DFT results

gaseous CH2CHO, name: vinoxy radical by ωB97M-V//ωB97X-D3(BJ) => O 2p share of the orbital emptied by vertical ionization 79 %, H 1s share of the orbital emptied by vertical ionization 11 %, C 2p share of the orbital emptied by vertical ionization 6 %, root-mean-square radius of the orbital emptied by vertical ionization 1.2 Å
gaseous (CF3)2CHOH, name: hexafluoroisopropanol by ωB97M-V//ωB97X-D3(BJ) => O 2p share of the orbital emptied by vertical ionization 62 %, F 2p share of the orbital emptied by vertical ionization 17 %, C 2p share of the orbital emptied by vertical ionization 15 %, root-mean-square radius of the orbital emptied by vertical ionization 1.6 Å
gaseous Zr(OtBu)4, name: tetrakis(tert-butoxo)zirconium by ωB97M-V//ωB97X-D3(BJ) => O 2p share of the orbital emptied by vertical ionization 73 %, C 2p share of the orbital emptied by vertical ionization 20 %, root-mean-square radius of the orbital emptied by vertical ionization 2.5 Å
gaseous CH2FO, name: fluoromethoxy radical by ωB97M-V//ωB97X-D3(BJ) => O 2p share of the orbital emptied by vertical ionization 84 %, F 2p share of the orbital emptied by vertical ionization 9 %, H 1s share of the orbital emptied by vertical ionization 4 %, root-mean-square radius of the orbital emptied by vertical ionization 1.1 Å
gaseous Ba(OH)2, name: dihydroxobarium by ωB97M-V//ωB97X-D3(BJ) => O 2p share of the orbital emptied by vertical ionization 96 %, root-mean-square radius of the orbital emptied by vertical ionization 2.2 Å
gaseous EtOH, name: ethanol by ωB97M-V//ωB97X-D3(BJ) => O 2p share of the orbital emptied by vertical ionization 68 %, H 1s share of the orbital emptied by vertical ionization 21 %, C 2p share of the orbital emptied by vertical ionization 10 %, root-mean-square radius of the orbital emptied by vertical ionization 1.3 Å
gaseous ReO3F, name: fluorotrioxorhenium by ωB97M-V//ωB97X-D3(BJ) => O 2p share of the orbital emptied by vertical ionization 98 %, root-mean-square radius of the orbital emptied by vertical ionization 1.6 Å
gaseous HfF4(thf), name: tetrafluoro(tetrahydrofuran)hafnium by ωB97M-V//ωB97X-D3(BJ) => O 2p share of the orbital emptied by vertical ionization 60 %, H 1s share of the orbital emptied by vertical ionization 22 %, C 2p share of the orbital emptied by vertical ionization 14 %, root-mean-square radius of the orbital emptied by vertical ionization 1.6 Å
gaseous IrO2Cl2, name: dichlorodioxoiridium by ωB97M-V//ωB97X-D3(BJ) => O 2p share of the orbital emptied by vertical ionization 51 %, Ir 5d share of the orbital emptied by vertical ionization 39 %, Cl 3p share of the orbital emptied by vertical ionization 9 %, root-mean-square radius of the orbital emptied by vertical ionization 1.6 Å
gaseous GaH(OMe)2, name: hydridodimethoxogallium by ωB97M-V//ωB97X-D3(BJ) => O 2p share of the orbital emptied by vertical ionization 78 %, H 1s share of the orbital emptied by vertical ionization 14 %, C 2p share of the orbital emptied by vertical ionization 6 %, root-mean-square radius of the orbital emptied by vertical ionization 2.0 Å
gaseous SiEt(OMe)3, name: ethyltrimethoxysilane by ωB97M-V//ωB97X-D3(BJ) => O 2p share of the orbital emptied by vertical ionization 44 %, C 2p share of the orbital emptied by vertical ionization 35 %, H 1s share of the orbital emptied by vertical ionization 14 %, root-mean-square radius of the orbital emptied by vertical ionization 2.1 Å
gaseous MnOF2, name: difluorooxomanganese by ωB97M-V//ωB97X-D3(BJ) (remark: spin-contaminated) => O 2p share of the orbital emptied by vertical ionization 75 %, Mn 3d share of the orbital emptied by vertical ionization 21 %, root-mean-square radius of the orbital emptied by vertical ionization 1.1 Å
gaseous SiF3O, name: trifluorosiloxy radical by ωB97M-V//ωB97X-D3(BJ) => O 2p share of the orbital emptied by vertical ionization 87 %, F 2p share of the orbital emptied by vertical ionization 10 %, root-mean-square radius of the orbital emptied by vertical ionization 1.1 Å
gaseous Ge(O)H2, name: dihydridooxogermanium by ωB97M-V//ωB97X-D3(BJ) => O 2p share of the orbital emptied by vertical ionization 87 %, H 1s share of the orbital emptied by vertical ionization 12 %, root-mean-square radius of the orbital emptied by vertical ionization 1.2 Å
gaseous SbO(OH)2, name: dihydroxooxoantimony by ωB97M-V//ωB97X-D3(BJ) => O 2p share of the orbital emptied by vertical ionization 95 %, root-mean-square radius of the orbital emptied by vertical ionization 1.2 Å
gaseous SbOF2, name: difluorooxoantimony by ωB97M-V//ωB97X-D3(BJ) => O 2p share of the orbital emptied by vertical ionization 93 %, root-mean-square radius of the orbital emptied by vertical ionization 1.0 Å